Computed values

Al$_2$AsBi in R3m, no. 160
functional: PET-OMat-S (machine-learned potential)
volume: 28 Å³/atom

Sn$_4$LiNaAs$_4$ in P2/m, no. 10, +1.6% biaxial strain in the (001) plane
functional: GGA-PBE
volume: 26 Å³/atom

HfTi2CN2 in I4mm
functional: GGA-PBE
volume: 11 Å³/atom

TaSi$_2$CGe$_2$ in P3m1, no. 156, -4.5% biaxial strain in the (0001) plane
functional: MACE-MPA-0 (machine-learned potential)
volume: 17 Å³/atom